We ran RPBE + transition-state theory with r2SCAN vibrations on Al3Y (P6_3/mmc) (off-stoichiometric, +0.2 at.% Y) (remark: the same calculation in r2SCAN missed its lab check on diffusion in compounds; a lower path may exist) and found that its activation energy for net-transport (non-tracer) diffusion of Y along the c axis at 300 °C is 1.35 eV, its log10 of the mass-transport (non-tracer) diffusion coefficient of Y along the c axis in cm²/s at 100 °C is -22.6, its log10 of the mass-transport (non-tracer) diffusion coefficient of Y along the c axis in cm²/s at 300 °C is -16.2 and its log10 of the mass-transport (non-tracer) diffusion coefficient of Y along the c axis in cm²/s at 400 °C is -14.5.